We ran r²SCAN-D4//ωB97X-D3(BJ) on the gas-phase dissociative ionization e⁻ + CoCp(CO)(CNMe) → CoCp(CNMe)⁺ + CO + 2 e⁻ (CNMe: methyl isocyanide) (remark: not checked against measurements; the double hybrid and the other functionals disagree) and found that its thermochemical onset at 0 K is 8.34 eV.
When a bilayer of GaSe-type GaInS2 (S-In-Ga-S from the bottom) on PtSe2 in AbC AccA stacking (site letters run upward, cations lowercase and anions uppercase, layers constrained to equal in-plane lattice constants) is calculated with LDA (remark: not checked against measurements), the calculated energy band gap is 1.04 eV.
When the reaction AlH3(N(CH3)3)* → AlH3* + N(CH3)3* on Al-terminated Al3Ti(110) precovered with 3.6 CH3CH(CH3)O per nm² (1.4 nm² cell) is calculated with rev-vdW-DF2 (remark: this method missed its lab check on clean surfaces' barriers; the layer rearranges into a higher form than its reference, and a lower one may exist; the barrier may be far too high, as the top wasn't joined to the reactant; no saddle, as the path falls straight to the products), the peak energy of the proposed reaction pathway with respect to the adsorbed reactant is 0.66 eV and the barrier along the proposed path, relative to the gas-phase reactant is -0.13 eV.
When the carbon interstitial (C_i) in the vicinity of the SiO2–4H-SiC(1-100) interface (amorphous SiO2 side of interface 2, depth 5.1 Å, bound to 1 O and 1 Si in the +2 charge state, 1 O and 2 Si in the -2 state) is calculated with HSE06 (remark: one site in one model; one charge is only metastable; includes a wider rearrangement of the stack; its depth differs with its charge; this method missed its lab check), the ε(0/-1) − E_VBM, 4H-SiC is 3.63 eV, the 0/-1 ionization level below the CBM of 4H-SiC is -0.50 eV, the Fermi level above the amorphous SiO2 VBM at which charge states 0 and -1 have equal formation energy is 5.99 eV, the separation between the amorphous SiO2 conduction-band edge and the 0/-1 trap level, EC − Et is 1.48 eV, the ε(-1/-2) − E_VBM, 4H-SiC is 4.61 eV and the -1/-2 ionization level below the CBM of 4H-SiC is -1.48 eV.